First-principles data

PET-OMat-S (machine-learned potential) gives vanadium replacing Cr in chromium monocarbide (CrC) (space group Fm-3m, No. 225) (1 out of 16) an energy of substitution of -1.05 eV.
PBE+D3 gives Sb substituting for Te in a sheet of GaTe (1 in 18) (remark: doubtful: it includes the strain energy of another functional's geometry) an energy of substitution of 1.34 eV.